First-principles data

Crystal	Symmetry	Functional	Remark	Result
MoRu$_{3}$	P$\bar{6}$m2	DFT (r2SCAN)	metallic, and in good metals electrons carry most of the heat	electronic heat conductivity λ$_{e}$ at room temperature by the Wiedemann–Franz–Lorenz law 41 W/(m·K); K/μ 2.09; v$_{l}$ 6.61 km/s; speed of sound (transverse waves) 3.58 km/s; v$_{m}$ 3.99 km/s; Debye temp. 493 K; minimum phonon thermal conductivity 1.3 W/(m·K)
Hf$_{2}$Ni$_{12}$P$_{7}$	P$\bar{6}$	DFT (r2SCAN)	-	ρλ product along the least favorable axis 60.9 ×10⁻¹⁶ Ω m²